Simulation summary

an isolated pair of neutral Cu and La atoms (lowest electronic state found) was studied in scalar-relativistic r²SCAN, where its highest occupied one-electron energy level at an internuclear separation of 0.3 Å equals -3.24 eV, its highest occupied one-electron energy level at an internuclear separation of 0.35 Å equals -3.42 eV, its highest occupied one-electron energy level at an internuclear separation of 0.4 Å equals -2.65 eV, its highest occupied one-electron energy level at an internuclear separation of 0.45 Å equals -3.78 eV, its highest occupied one-electron energy level at an internuclear separation of 0.5 Å equals -4.10 eV and its highest occupied one-electron energy level at an internuclear separation of 0.6 Å equals -2.64 eV.